DFT results

Compound & Case & Method & Remark & Result \\
\hline
thermal ALD of TaSi2 on Si-terminated TaSi2(10-12) from TaBr5, then Si2Cl6, then H2 & doses: 10 Pa for 2 s then 100 Pa for 10 s then 100 Pa for 10 s, with 5 s purges & a mean-field microkinetic model on optB88-vdW//rev-vdW-DF2 (worse than guessing on published processes) & this model missed its lab check; some by-products' volatility is assumed; etching; that may be false, as this functional puts deposition too far uphill; the amount may depend on the film's assumed reach & net growth per cycle (GPC) of Si at 400 °C -9.1 atoms/nm²; net growth per cycle (GPC) of Ta at 400 °C -4.5 atoms/nm² \\
thermal ALD of TiSi2 on Si-terminated C54-TiSi2(111) from TiCl4, then SiH4 & doses: 10 Pa for 2 s then 100 Pa for 10 s, with 5 s purges & a mean-field microkinetic model on RPBE//rev-vdW-DF2 (worse than guessing on published processes) & this model missed its lab check; some by-products' volatility is assumed; saturation is unsure, as dense layers rebuild the surface; no growth of TiSi2; that may be false, as this functional puts deposition too far uphill & net growth per cycle (GPC) of Si at 400 °C 0.00 atoms/nm²; net growth per cycle (GPC) of Ti at 400 °C 0.00 atoms/nm² \\